CrV2O5 (space group Cc, No. 9) | DFT-r2SCAN | volume: 10.0 Å³/atom